Compound, Case, Method, Remark, Binding energy against the free atom (positive if bound) [eV]
a single W adatom on bare RuAl(110), unreacted with the surface, GGA-PBEsol, the same calculation in r2SCAN+rVV10 missed its lab check, 7.19
single Co adatom on α-cristobalite SiO2(101) with 2.4 OSiMe3 and 2.4 OH per nm², unreacted with the surface, GGA-PBEsol, the same calculation in r2SCAN+rVV10 missed its lab check; may include a change of the surface itself; an atom lies within the surface, 0.70
isolated Bi adatom on hydroxylated α-Al2O3(0001) with 15.3 bridging OH per nm², unreacted with the surface, HSE06+D3(BJ)//r2SCAN+rVV10, the same calculation in r2SCAN+rVV10 missed its lab check, 0.50
one adsorbed Mn atom on the bare (110) surface of InP, unreacted with the surface, HSE06+D3(BJ)//r2SCAN+rVV10, the same calculation in r2SCAN+rVV10 missed its lab check; the intact adatom is only metastable, 2.21
isolated rhenium atom adsorbed on pristine monoclinic HfO2(-111), unreacted with the surface, r2SCAN+rVV10, this method missed its lab check; rests on an intact structure that is metastable against reacting with the surface, 2.06
lone manganese adatom on monolayer MoSe2, unreacted with the surface, HSE06+D3(BJ)//r2SCAN+rVV10, the same calculation in r2SCAN+rVV10 missed its lab check, 0.80
individual zinc atom on otherwise adsorbate-free W2N(001) with a tetragonal β-Mo2N-type lattice, unreacted with the surface, GGA-PBEsol, "the same calculation in r2SCAN+rVV10 missed its lab check; the surface is metastable, as it has a lower form", 2.01
"Mg/Ru(0001) (single adatom, 1 ML H in fcc hollows)", unreacted with the surface, r2SCAN+rVV10, this method missed its lab check, 1.63
lone zinc adatom on monolayer MoS2, unreacted with the surface, HSE06+D3(BJ)//r2SCAN+rVV10, the same calculation in r2SCAN+rVV10 missed its lab check, 0.42
"Sb/β-Si3N4(0001) (single adatom, clean surface)", unreacted with the surface, rev-vdW-DF2, "the same calculation in r2SCAN+rVV10 missed its lab check; the surface is metastable, as it has a lower form", 3.13
single In adatom on the bare W termination of WC(0001), unreacted with the surface, RPBE, the same calculation in r2SCAN+rVV10 missed its lab check, 2.30
one Ti atom adsorbed on (2×1)-O/W(110) with 1/2 ML O at 3-fold hollow sites, including any reaction with the surface, RPBE, "the same calculation in r2SCAN+rVV10 missed its lab check; it reacts with the surface, and a lower structure may well be missing", 5.03
one adsorbed Fe atom on the bare (110) surface of GaAs, unreacted with the surface, rev-vdW-DF2, the same calculation in r2SCAN+rVV10 missed its lab check, 2.90
lone Mg adatom on an octahedrally coordinated (1T) SnS2 monolayer, including any reaction with the surface, GGA-PBEsol, "the same calculation in r2SCAN+rVV10 missed its lab check; it reacts with the surface, and a lower structure may well be missing", 2.26
lone palladium adatom on monolayer MoTe2, unreacted with the surface, r2SCAN+rVV10, this method missed its lab check, 2.87
lone rhenium adatom on monolayer WS2, unreacted with the surface, GGA-PBEsol, the same calculation in r2SCAN+rVV10 missed its lab check; the intact adatom is only metastable, 2.02
isolated Sb adatom on Al(111), unreacted with the surface, GGA-PBEsol, the same calculation in r2SCAN+rVV10 missed its lab check, 3.56
isolated In adatom on Ag(111), unreacted with the surface, GGA-PBEsol, the same calculation in r2SCAN+rVV10 missed its lab check, 2.51
isolated Mg atom adsorbed on the bare (10-10) facet of wurtzite ZnO, unreacted with the surface, GGA-PBEsol, the same calculation in r2SCAN+rVV10 missed its lab check; rests on an intact structure that is metastable against reacting with the surface, 1.97
"Mg/β-Mo2N(001) (single adatom, clean surface)", unreacted with the surface, r2SCAN+rVV10, this method missed its lab check; the slab's magnetism may be an artefact, 1.86
isolated Fe adatom on Co(0001), unreacted with the surface, r2SCAN+rVV10, this method missed its lab check, 4.09
one adsorbed Sb atom on the bare (110) surface of NiAl, unreacted with the surface, RPBE, the same calculation in r2SCAN+rVV10 missed its lab check, 2.98
single Cu adatom on 4H-SiC(0001) with one H bonded to each top Si atom, unreacted with the surface, GGA-PBEsol, the same calculation in r2SCAN+rVV10 missed its lab check, 1.19
one Ir adatom on unpassivated Si(100) with buckled Si–Si dimers in a p(2×2) arrangement, including any reaction with the surface, HSE06+D3(BJ)//r2SCAN+rVV10, "the same calculation in r2SCAN+rVV10 missed its lab check; it reacts with the surface, and a lower structure may well be missing", 6.87